## In$_{2}$SeBrCl$_{3}$ (Fmm2)
SCAN+rVV10 results
hole mass (harmonic mean over directions): 0.431 m_e
energy of mixing from In2SeCl4 and In2SeBr4 in the I4/mmm structure: 1.266 meV/atom

## TiMnRhSi (F$\bar{4}$3m)
LDA results
remark: doubtful: the gap is so narrow that the bands may be inverted
hole mass (harmonic mean over directions): 0.299 m_e

## Tl$_{2}$SCl$_{6}$ (Immm)
PBEsol results
hole mass (harmonic mean over directions): 1.152 m_e
shear modulus (Hill average): 9.83 GPa
Young's modulus (Hill average): 25.33 GPa
Poisson's ratio (Hill average): 0.288
longitudinal speed of sound in a polycrystal: 2.607 km/s

## AgAl2S3I (Cm)
optB88-vdW results
remark: doubtful
hole mass (harmonic mean over directions): 0.929 m_e

## tetragonal Li2TlAsSe4 (I-42m)
HSE06 results
remark: doubtful
hole mass (harmonic mean over directions): 0.460 m_e

## MgZn$_{3}$Te$_{3}$Se (Amm2)
HSE06 results
hole mass (harmonic mean over directions): 0.331 m_e
shear modulus (Hill average): 20.68 GPa
Young's modulus (Hill average): 54.01 GPa
highest zone-centre vibration of the computed cell: 295.6 cm⁻¹
Poisson's ratio (Hill average): 0.306
longitudinal speed of sound in a polycrystal: 3.867 km/s

## SrPbCdO2Br2 (Cm)
r²SCAN+rVV10 results
remark: doubtful
hole mass (harmonic mean over directions): 1.930 m_e

## MgZn$_{5}$SSe$_{5}$ (Cm)
LDA results
hole mass (harmonic mean over directions): 0.426 m_e

## Ir$_{2}$As$_{2}$TeSe (P2$_{1}$)
LDA results
hole mass (harmonic mean over directions): 0.392 m_e

## Al$_{4}$PAs$_{3}$ (Amm2)
PBEsol+D3 results
hole mass (harmonic mean over directions): 0.256 m_e

## MgY$_{2}$HfO$_{6}$ (R$\bar{3}$)
LDA results
hole mass (harmonic mean over directions): 1.310 m_e
shear modulus (Hill average): 73.32 GPa
Young's modulus (Hill average): 183.7 GPa
elastic constant C11: 341.3 GPa
elastic constant C12: 136.5 GPa

## CaMgSe$_{2}$ (R3m)
r2SCAN results
hole mass (harmonic mean over directions): 0.442 m_e
energy relative to the R-3m structure: 81.17 meV/atom

## MnHfF6 (R-3)
r2SCAN results
remark: doubtful
hole mass (harmonic mean over directions): 1.912 m_e

## InGa$_{2}$Al$_{3}$Sb$_{6}$ (P3m1)
r2SCAN results
hole mass (harmonic mean over directions): 0.149 m_e

## BeGePAs (I2$_{1}$2$_{1}$2$_{1}$)
TPSS results
hole mass (harmonic mean over directions): 0.233 m_e

## Na$_{3}$LiH$_{4}$Se$_{4}$ (P1)
r²SCAN+D3(BJ) results
remark: doubtful
hole mass (harmonic mean over directions): 1.181 m_e